| crystal | symmetry | system | method | remark | result |
|---|---|---|---|---|---|
| MnSn2O2Cl2 | C2/m | two-dimensional crystal, 1L | vdW-DF-cx | not the ground state | electron affinity (EA) 3.59 eV |
| Nb3Al2 | P4/mbm | (100) facet, thickness t = 7.0 Å | r2SCAN | - | average nearest-neighbor distance ⟨dNN⟩ 2.626 angstrom; slab thickness between the outermost nuclei 5.696 angstrom; shortest interatomic distance d_min 2.560 angstrom |
| Ga3Al4As7 | Cm | neutral missing Al atom (site 1 of 4), supercell of 28 atoms | r2SCAN | - | mean outward relaxation of the nearest neighbours around the defect -0.111 angstrom; displacement d_max of the most displaced host atom 0.221 angstrom |
| Co5Pd4Ni | P3m1 | - | r2SCAN | - | density of states within about 0.4 eV of the Fermi energy 0.878 states/eV per atom; degree of spin polarisation around EF -67.38 %; largest atomic spin magnetic moment 2.164 Bohr magnetons |
| Ta3Nb2TiC6 | P-1 | Si replacing C (next to 2 Nb, 3 Ta and 1 Ti), sublattice concentration 1/12 | PBEsol | - | density of states within about 0.4 eV of the Fermi energy 0.337 states/eV per atom |
| SnGe5Te6 | Pm | neutral Ge vacancy (site 3 of 3), 24-atom cell | HSE06 | - | computed largest spacing between adjacent energy levels near the Fermi level 0.719 eV; computed E_gap (HOMO-LUMO) 0.000 eV |
| Zr3Nb2MoN6 | P-6m2 | - | r2SCAN | - | formation energy from the elements -1.37 eV atom⁻¹ |
| MgWRh2 | P4/mmm | Zr replacing W, sublattice concentration 1/8 | r²SCAN+SOC | - | energy of substitution -1.37 eV |
| TiV2Si6 | C222 | neutral missing Si atom (next to 5 Si, 1 Ti and 4 V), supercell of 36 atoms | r2SCAN | - | mean outward relaxation of the nearest neighbours around the defect -0.020 angstrom; displacement d_max of the most displaced host atom 0.173 angstrom |
| La5Ir2Sb | Fmmm | neutral missing Sb atom, supercell of 32 atoms | HISS | - | density of states within about 0.4 eV of the Fermi energy 0.713 states/eV per atom |
| TiSiSb | - | (100) film, about 9 Å thick (on the ordered crystal's own axes), with Hf for the outermost Ti | HSE06 | - | density of states within about 0.2 eV of the Fermi energy 0.503 states/eV per atom |
| Ba3Hf2MnO9 | P-3m1 | neutral missing O atom (next to 1 Hf and 1 Mn), 30 atoms per supercell, pure elements as reference | r²SCAN+rVV10 | doubtful: it includes the strain energy of another functional's geometry | formation energy E_f 4.71 eV |
| PtNi3 | I4/mmm | - | HSEsol | - | computed band gap 0.00 eV |
| Ga5Al3N8 | R3m | B replacing Ga (site 4 of 5), 20% B substitution | HSE12 | - | computed largest spacing between adjacent energy levels near the Fermi level 3.959 eV; computed E_gap (HOMO-LUMO) 3.959 eV |
| scheelite-type calcium molybdate | - | (001) facet, thickness t = 5.7 Å | r2SCAN | - | ionization energy 7.67 eV |
| Ag3CuF8 | R-3m | neutral Ag interstitial, supercell of 24 atoms | r2SCAN | - | largest atomic spin magnetic moment 1.060 Bohr magnetons |
| Nb4AuZnC2 | P-6m2 | - | r²SCAN+rVV10+SOC | - | density of states within about 0.4 eV of the Fermi energy 0.451 states/eV per atom |
| Sr2AuCu3Sn4 | C222 | Ca substituting for Sr, 1 in 6 | r2SCAN | - | cell length a 6.447 angstrom; lattice constant b 6.447 angstrom; c-axis length 10.89 angstrom; average nearest-neighbor distance at the 16-coordinate dopant site 3.492 angstrom; change in cell volume per atom -0.746 % |
| TiAl3-type Pd3In | I4/mmm | Li replacing In, sublattice concentration 1/8 | PBEsol+DMFT | - | maximum dynamically screened moment of a d shell in the paramagnetic state 0.028 Bohr magnetons; maximum equal-time d-shell moment 0.692 Bohr magnetons |
| BaMgAg | Pnma | - | PBEsol | - | density of states within about 0.4 eV of the Fermi energy 0.683 states/eV per atom; polycrystalline shear modulus in the Voigt-Reuss-Hill approximation 9.94 GPa; polycrystalline Young's modulus (Hill) 26.79 GPa; Poisson's ratio (Voigt–Reuss–Hill average) 0.347; longitudinal sound velocity vl (polycrystalline) 2.884 km s⁻¹; transverse elastic wave velocity in the polycrystal 1.394 km s⁻¹ |
| PdGaF6 | P-1 | (010) facet, thickness t = 11.2 Å | MS-PBEl | - | density of states within about 0.2 eV of the Fermi energy 0.464 states/eV per atom |
| BaScSi | P4/nmm | (101) facet, thickness t = 8.0 Å | PET-OMat-S (machine-learned potential) | - | E_surf 0.69 J m-2 |
| In5GaSb6 | P1 | Sn substituting for In (site 2 of 3), 1 in 15 | r2SCAN | doubtful: it includes the strain energy of another functional's geometry | energy of substitution 0.91 eV |
| LaIrGe | P63/mmc | - | r2SCAN | - | formation energy from the elements -0.91 eV atom⁻¹ |